Simulation summary

| compound | symmetry | theory | Hill-averaged shear modulus GH [GPa] | modulus of elasticity (Hill average) [GPa] | Poisson's ratio (Hill) | speed of sound (longitudinal, polycrystalline) [km s⁻¹] | polycrystalline shear wave velocity [km s⁻¹] | θD^el [K] |
|---|---|---|---|---|---|---|---|---|
| Cd₂Mg₄SOTe₄ | #5 | SevenNet-0+D3(BJ) (machine-learned potential) | 11.02 | 30.56 | 0.386 | 3.670 | 1.582 | 175.9 |